Computed values

Q: What does r2SCAN give for an O atom (bonded to 1 In, 1 Ga and 1 Zn; 3.46 Å from the defect) at interstitial H (charge -1; as H on metal; nearest metals Zn at 1.6 Å, Zn at 1.7 Å, Ga at 2.7 Å, In at 2.9 Å and In at 3.3 Å) in amorphous InGaZnO4 quenched at 3 K/ps (remark: such values missed their lab check; a learned potential made the glass; usually not the lowest form at this charge)?
A: The C_Q(¹⁷O) is 5.45 MHz and the quadrupole asymmetry parameter η is 0.28.